First-principles data

[optB88-vdW] LaTa2Ir2 (Fmmm): volume = 21 Å3/atom
[HSE] PdCoIn2 (Fm-3m): volume = 17 Å3/atom